According to r²SCAN, orthorhombic tungsten trioxide (space group Cmcm) (-1% uniaxial deformation along [100]) has a lowest optical-branch frequency at the BZ center (negative for an imaginary mode) of 49.74 1/cm.
At the r2SCAN+rVV10 level, hexagonal Ga2SeS (space group P-6m2) shows a lowest optical-branch frequency at the BZ center (negative for an imaginary mode) of 21.01 1/cm.
At the GGA-PBEsol level, orthorhombic titanium orthosilicate (space group Cmmm) (cell parameters taken from SnSiO4) shows a lowest optical-branch frequency at the BZ center (negative for an imaginary mode) of -140.5 1/cm.
At the MACE-MPA-0 (machine-learned potential) level, Y4P2Se3 (space group P-6m2) shows a lowest optical-branch frequency at the BZ center (negative for an imaginary mode) of -28.90 1/cm.
According to GGA-PBEsol, Ge3SSe2 (space group P-3m1) has a lowest optical-branch frequency at the BZ center (negative for an imaginary mode) of -81.93 1/cm.
According to PET-OMat-S (machine-learned potential), CrFeCoCd (space group F-43m) has a lowest optical-branch frequency at the BZ center (negative for an imaginary mode) of 120.8 1/cm.
According to PET-OMat-S (machine-learned potential), SrAuAs (space group P63/mmc) (+3% biaxial strain in the (10-10) plane) has a lowest optical-branch frequency at the BZ center (negative for an imaginary mode) of 40.76 1/cm.
At the GGA-PBEsol level, α-potassium bifluoride shows a lowest optical-branch frequency at the BZ center (negative for an imaginary mode) of 101.4 1/cm, an ε∞ (isotropic average) of 1.939, a static refractive index n(0) averaged over directions of 1.392 and a birefringence (ne − no) of -0.024. Experimentally, KHF2 (I4/mcm) has a refractive index of 1.342 (single crystal, at 589 nm, along c).
According to GGA-PBEsol, cubic NiCo2Ge (space group Fm-3m) has a lowest optical-branch frequency at the BZ center (negative for an imaginary mode) of 173.6 1/cm.
According to LDA, cubic Cd3GaC (space group Pm-3m) has a lowest optical-branch frequency at the BZ center (negative for an imaginary mode) of -31.67 1/cm.
At the GGA-PBE level, cubic NbCo3 (space group Pm-3m) (cell parameters taken from NbRu3) shows a lowest optical-branch frequency at the BZ center (negative for an imaginary mode) of 104.8 1/cm.
According to MACE-MPA-0 (machine-learned potential), LaSc2YO6 (space group R32) has a lowest optical-branch frequency at the BZ center (negative for an imaginary mode) of -148.3 1/cm.